r²SCAN+rVV10, against HSE06's band edges gives the Se$_{i}$ defect in monoclinic Bi$_3$SbTe$_6$ [P2$_1$/m] a defect's donor level, below the conduction-band bottom of 0.73 eV and a defect's deepest level, from the nearer band edge of 0.22 eV. r²SCAN, against HSE06's band edges predicts that As on Se's site in Bi4O4Se3 [Amm2] has a defect's donor level, below the conduction-band bottom of 0.80 eV, a defect's acceptor level, above the valence-band top of 0.43 eV and a defect's deepest level, from the nearer band edge of 0.43 eV. r²SCAN+rVV10, against HSE06's band edges gives the Mg$_{i}$ defect in orthorhombic InAsS$_3$ [Cmc2$_1$] a defect's donor level, below the conduction-band bottom of 0.29 eV and a defect's deepest level, from the nearer band edge of 0.29 eV. r²SCAN+rVV10, against HSE06's band edges gives Ru on Ag's site in Ag2HgSiTe4 [I-42m] a defect's donor level, below the conduction-band bottom of 0.27 eV, a defect's deepest level, from the nearer band edge of 0.27 eV, a peak of the defect's emission of 0.27 eV and a defect's classical barrier to capture of 0.13 eV. r²SCAN, against HSE06's band edges gives interstitial Mn in 2H-SiC [P63mc] a defect's donor level, below the conduction-band bottom of 0.40 eV and a defect's deepest level, from the nearer band edge of 0.93 eV. r²SCAN+rVV10, against HSE06's band edges gives Tl on Zn's site in Zn4Te3Se [P-43m] a defect's donor level, below the conduction-band bottom of 0.82 eV, a defect's acceptor level, above the valence-band top of 1.40 eV, a defect's deepest level, from the nearer band edge of 0.82 eV, a peak of the defect's emission of 0.94 eV and a defect's classical barrier to capture of 0.68 eV. r²SCAN, against HSE06's band edges gives the Mn$_{Zr}$ defect in ferroelectric orthorhombic zirconium dioxide a defect's donor level, below the conduction-band bottom of 4.60 eV and a defect's acceptor level, above the valence-band top of 2.30 eV. r²SCAN, against HSE06's band edges predicts that the C$_{i}$ defect in tetragonal InS (indium monosulfide) [I4/mmm] has a defect's donor level, below the conduction-band bottom of 0.06 eV and a defect's deepest level, from the nearer band edge of 0.10 eV. r²SCAN, against HSE06's band edges gives interstitial F in YScO3 [Ibca] a defect's donor level, below the conduction-band bottom of 4.26 eV, a defect's deepest level, from the nearer band edge of 1.35 eV and a defect's acceptor level, above the valence-band top of 1.35 eV. r²SCAN+rVV10, against HSE06's band edges gives the P$_{i}$ defect in monoclinic Cu$_2$HgSiTe$_3$S [Cm] a defect's donor level, below the conduction-band bottom of 0.25 eV and a defect's deepest level, from the nearer band edge of 0.25 eV. a hydrogen-like model (on r²SCAN's band mass) gives the H$_{i}$ defect in orthorhombic OsS$_2$ (osmium disulfide) [Pnnm] (remark: a hydrogen-like estimate) a defect's donor level, below the conduction-band bottom of 0.01 eV and a defect's deepest level, from the nearer band edge of 0.01 eV. r²SCAN+rVV10, against HSE06's band edges predicts that the S$_{i}$ defect in orthorhombic Bi$_2$S$_3$ (bismuth(III) sulfide) [Pnma] has a defect's donor level, below the conduction-band bottom of 1.16 eV, a defect's acceptor level, above the valence-band top of 1.66 eV and a defect's deepest level, from the nearer band edge of 0.82 eV. a hydrogen-like model (on r²SCAN+rVV10's band mass) predicts that the Mg$_{i}$ defect in rhombohedral BiSbTe$_3$ [R3m] (remark: a hydrogen-like estimate) has a defect's donor level, below the conduction-band bottom of 0.00 eV and a defect's deepest level, from the nearer band edge of 0.00 eV. r²SCAN, against HSE06's band edges gives the Li$_{i}$ defect in orthorhombic BaTiO$_3$ (BTO) [Amm2] a defect's donor level, below the conduction-band bottom of 0.17 eV and a defect's deepest level, from the nearer band edge of 0.17 eV. a hydrogen-like model (on r²SCAN+rVV10's band mass) predicts that interstitial Li in Ag2HgGeTe3S [Cm] (remark: a hydrogen-like estimate) has a defect's donor level, below the conduction-band bottom of 0.01 eV and a defect's deepest level, from the nearer band edge of 0.01 eV. a hydrogen-like model (on r²SCAN's band mass) gives the Al$_{i}$ defect in zinc blende gallium nitride (remark: a hydrogen-like estimate) a defect's donor level, below the conduction-band bottom of 0.03 eV and a defect's deepest level, from the nearer band edge of 0.22 eV.